[DFT (r2SCAN)] RbSbO₂ (space group C2/c, #15): density ρ = 4.709 g/cm^3, mean NN distance = 2.184 Å, unit-cell edge length a = 7.999 Å, unit-cell parameter b = 9.022 Å, cell length c = 5.596 Å, conventional unit-cell parameter β = 123.3 degrees
[DFT (PBEsol)] CdSe (space group R3m, #160), uniaxial strain ε = -3% along [11̄00]: lowest Γ-point phonon frequency excluding acoustic modes (imaginary reported as negative) = 22.99 1/cm